Compound & Symmetry & System & Functional & Strain perpendicular to the (0001) plane [%] \\
\hline
heazlewoodite-type Ni₃Se₂ & - & under biaxial strain of -1% in the (0001) plane & PBEsol & 0.728 \\
RuCo₃Si₄ & R3 & under biaxial strain of +2% in the (0001) plane & PBE & -1.546 \\